Compound; Symmetry; Case; Functional; Separation between the VBM and the conduction-band edge close to wave vector (0, 0.1, 1.18) [eV]; E_g to the CB edge at the BZ-boundary k-point (0.5, 0, 0.5) [eV]; Separation between the VBM and the conduction-band edge close to wave vector (0.13, 0.13, 0) [eV]; Separation between the VBM and the conduction-band edge close to wave vector (0.07, 0.07, 0) [eV]; Separation between the VBM and the conduction-band edge close to wave vector (0.23, 0, 0.8) [eV]; E_g to the CB edge at the BZ-boundary k-point (0, 0.5, 1) [eV]
As0.733Sb1.267Te3; R-3m; random alloy; HSE; 0.53; 0.68; 0.68; 0.77; 0.82; 0.86